Simulation summary

At the HSE06 level, Pd2CuSn4 in R-3m shows a mean atomic volume of 21 Å³/atom. According to PBEsol, rhombohedral AlBGa₃Sb₅ in R3m has a mean atomic volume of 27 Å³/atom.